AuPS$_{2}$ (space group Cm), +0.8% [001] uniaxial strain | r²SCAN+D3(BJ) | lowest optical phonon at the zone centre (negative if imaginary): 93.07 cm⁻¹